A neutral Hf vacancy in HfI<sub>3</sub> (hafnium(III) iodide) in P-31m, No. 162 (24-atom simulation cell, I-rich chemical potentials) was studied in rev-vdW-DF2, where its formation energy equals -4.5 eV.
Within HSE06 hybrid DFT, a neutral Hf vacancy (next to 3 C and 3 N) in C<sub>2</sub>Hf<sub>2</sub>NTa in P3m1, No. 156 (54-atom supercell, referenced to the pure elements) (remark: doubtful: it includes the strain energy of another functional's geometry) is found to have a formation energy of 4.7 eV.
Within AM05, a neutral Sn vacancy (site 3 of 5) in La<sub>3</sub>ScSn<sub>12</sub> in P4/mmm, No. 123 (32-atom supercell, referenced to the pure elements) (remark: doubtful: it includes the strain energy of another functional's geometry) is found to have a formation energy of 1.1 eV.
A neutral Ni vacancy in BNiRh<sub>2</sub>Sc in P4/mmm, No. 123 (30-atom supercell, referenced to the pure elements) was studied in DFT (PBEsol), where its formation energy equals 1.1 eV.
Within r²SCAN+rVV10, a neutral Si vacancy in ordered Ge<sub>0.75</sub>Si<sub>0.25</sub> in Pmmn, No. 59 (32-atom simulation cell, Si-rich chemical potentials) (remark: doubtful: it includes the strain energy of another functional's geometry) is found to have a formation energy of 3.1 eV.
A neutral P vacancy (site 3 of 3) in As<sub>2</sub>Ga<sub>7</sub>P<sub>3</sub>Sb<sub>2</sub> in Cm, No. 8 (42-atom supercell, referenced to the pure elements) was studied in optPBE-vdW (remark: doubtful: it includes the strain energy of another functional's geometry), where its formation energy equals 2.6 eV.
Within MACE-MPA-0+D3(BJ) (machine-learned potential), a neutral Sb vacancy in AsBa<sub>2</sub>F<sub>2</sub>SbZn<sub>2</sub> in P4mm, No. 99 (32-atom supercell, referenced to the pure elements) is found to have a formation energy of 1.8 eV.
Within HSE06 hybrid DFT, a neutral Si vacancy in CaPd<sub>5</sub>Si<sub>2</sub>Y in P4/mmm, No. 123 (36-atom supercell, referenced to the pure elements) (remark: doubtful: it includes the strain energy of another functional's geometry) is found to have a formation energy of 2.3 eV.
Within PET-OMat-S (machine-learned potential), a neutral As vacancy (site 4 of 5) in GaAl5As5Sb in Pm (48-atom cell, from the pure elements) is found to have a formation energy of 3.8 eV.
Within DFT (PBEsol), a neutral Ag vacancy in YAgS2 in C2/m (32-atom cell, from the pure elements) is found to have a formation energy of 1.0 eV.
Within PET-OMAD-S (machine-learned potential), a neutral Pt vacancy in IrPtGe2 in P21/m (32-atom cell, from the pure elements) is found to have a formation energy of 1.5 eV.
Within DFT (PBEsol), neutral H at an interstitial site in Ba<sub>2</sub>Sr<sub>7</sub> in P-31m, No. 162 (27-atom simulation cell, Ba-rich chemical potentials) (remark: doubtful) is found to have a formation energy of -0.9 eV.